Computed values

C₄H₉NO₄S in Pc, monoclinic
functional: HSE06+D3
calculated E_gap: 5.49 eV